Simulation summary

| Formula | Symmetry | Method | Volume [Å³/atom] |
|---|---|---|---|
| C2 Nb1 Ti1 | R3̄m | r2SCAN | 10.7 |